When FeOsO4 (space group Cmmm) is calculated with hybrid DFT (HSE06), the computed E$_{g}$ (direct) is 1.24 eV. When MoMn$_{2}$Co$_{3}$B$_{3}$ (space group Pmma, #51) is calculated with DFT (r2SCAN), the ρ$_{calc}$ is 7.85 g cm⁻³, the ΔE vs. competing phases is 48 meV/atom, the E$_{coh}$ is 5.31 eV/atom and the total DOS at the Fermi energy is 0.36 per eV per atom. When the (101) surface of Cu(SCN)2 (space group P-1) is calculated with r2SCAN+rVV10, the surface energy is 0.15 J m⁻². We ran DFT (r2SCAN) on ScPtZn2 (space group Pmmn) and found that its E$_{f}$ is -0.76 eV/atom. We ran hybrid DFT (HSE06) on CdMn$_{3}$Se$_{4}$ (space group Pmma, #51) and found that its mean altermagnetic spin-splitting energy calculated with the HSE06 hybrid functional is 0.103 eV. We ran DFT (r2SCAN) on Pt$_{4}$Ge (space group P4/mbm, #127) and found that its atomic volume is 15.3 Å^3/atom. When Ti$_{2}$NbAl$_{2}$ (space group C2/m, #12) is calculated with DFT (r2SCAN), the E$_{f}$ is -0.37 eV/atom. When Na4MoSe5 (space group R-3m) is calculated with DFT (r2SCAN), the E$_{f}$ is -0.75 eV/atom. We ran DFT (r2SCAN) on ScGaO (space group P2/c) (no spin) and found that its atomic volume is 14.2 Å^3/atom. We ran hybrid DFT (HSE06) on B$_{3}$Se (space group P$\bar{3}$m1, #164) and found that its computed E$_{g}$ (direct) is 4.23 eV and its computed E$_{g}$ (with SOC) is 3.77 eV. We ran DFT (r2SCAN) on Ca3TiO5 (space group P21/m) and found that its atomic volume is 14.2 Å^3/atom. When Ba$_{6}$Hf$_{3}$TaMoTcO$_{18}$ (space group P4mm, #99) is calculated with DFT (r2SCAN), the maximum local magnetic moment is 1.47 Bohr magnetons and the magnetization is 0.00 T.